Calculated properties

According to revTPSS, GaAl3Sb3As (Pmm2) (+1.5% biaxial strain in the (100) plane, other dimensions held) has a computed band-gap energy of 0.56 eV.
According to PBEsol+D3(BJ), Zn2SnGeN4 (I-4) has an electron band mass of 0.11 m0.